rearranged form of bare monoclinic ZrO2(001), recoil ejection of O from the surface, kick along the outward normal to the O atom, which has 2 O-Zr bonds to the surface and is outermost, 1.07 nm² cell at 0 K, one trajectory after a recoil of 10.22 eV | r2SCAN molecular dynamics | elevation of O relative to its starting height at an elapsed time of 67.15 fs: 3.57 Å | elevation of O relative to its starting height at an elapsed time of 84.96 fs: 4.07 Å
cubic zinc telluride, P-on-Te substitution, q = -1, without phonon-carrier scattering | PBEsol (partly with r2SCAN force constants) + T-matrix and Boltzmann transport (remark: the same calculation in r2SCAN missed its lab check on dopants that give free carriers; the defect's scattering is probably a little low) | defect density threshold for 10% suppression of κph at room temperature: 3.6e+19 per cm³ | defect density threshold for 50% suppression of κph at room temperature: 4.1e+20 per cm³
Al–Sb oxidation by H2O2(aq) in AlSb modeled as the Al(OH)2(H2O)-SbH2 cluster, 3 additional explicit water molecules, 1 M etchant, stepwise oxidation | ωB97M-V/C-PCM//B3LYP-D4 (remark: this method missed its lab check; the metal has fewer neighbors than in many solids, so may react far more easily than its film; the metal may hold too few waters; ωB97M-V's barriers on metals are below measured ones) | overall free-energy barrier ΔG‡ (25 °C, largest climb from the reactants or any earlier minimum): 40.4 kJ mol⁻¹ | log10 of the reaction rate per bond in 1/s from the Eyring equation at 25 °C with 1 M etchant: 5.7
SiCl3CH3(a) → CH3(a) + SiCl3(a), Ti5Si3(0001), Si/Ti termination | optB88-vdW//rev-vdW-DF2 (remark: the same calculation in rev-vdW-DF2 missed its lab check; the program warned about an electronic state; only an estimate, as no saddle converged) | reaction barrier measured from the adsorbed reactant: 0.27 eV | TS energy vs. gas-phase reactant: -0.81 eV
rhombohedral lanthanum aluminum oxide in R-3c, H at an interstitial site paired with a N-on-O substitution, ground-state structure at each charge state q | HSE06 (remark: rough, as the host's stress is far from linear; the pair may not be bound; not checked against measurements) | formation energy relative to the unstrained crystal at -1.5% hydrostatic volume strain, charge -2, Fermi energy at the valence band edge: 184 meV | formation energy relative to the unstrained crystal at +1.5% hydrostatic volume strain, charge -2, Fermi energy at the valence band edge: -179 meV | strain-induced shift in formation energy under +2% in-plane biaxial strain on (001), q = -2, EF = E_VBM: -403 meV
Pca2₁ Hf0.5Zr0.5O2 with 6.25% La on cation sites and 3.12% H on anion sites, σ = 0, Hf15Zr15La2O62H2 SQS (one configuration), monodomain, direction 1 = longest axis, direction 3 = +P defined from the fluorite structure | r2SCAN+rVV10 (remark: not checked against measurements) | piezoelectric coefficient d33: -2.8 pm/V | piezoelectric coefficient d31: -2.7 pm/V | piezoelectric coefficient d32: -2.4 pm/V | piezoelectric coefficient d15: -2.9 pm/V | piezoelectric coefficient d24: 6.6 pm/V | d33,f with in-plane substrate clamping, along c: -4.41 pm/V
α-quartz silicon dioxide in P3_221, Na at an interstitial site paired with a Hf-on-Si substitution, charge 0, spin 1/2, about C1 symmetry, nucleus: O with 2 Si at 1.61 Å, 3.35 Å from the atom with the most spin | HSE06 (remark: this charge is never the stable one) | isotropic ¹⁷O hyperfine constant A_iso: -30.5 MHz | anisotropic ¹⁷O hyperfine coupling constant b (A∥ = a + 2b): -1.42 MHz | quadrupolar coupling constant χ of oxygen-17: -5.55 MHz | nuclear quadrupole coupling asymmetry η: 0.18 | spin density integrated over the atom's Voronoi cell: 0.046 electrons | s-projected spin magnetization within the atom's PAW sphere: 0.003 electrons
chlorine transfer from adsorbed SiCl2CH3 to the Si-terminated HfSi(210) surface (b < c < a setting) to form adsorbed SiClCH3 | optB88-vdW//rev-vdW-DF2 (remark: not checked against measurements) | ΔE_rxn (species adsorbed separately): -0.23 eV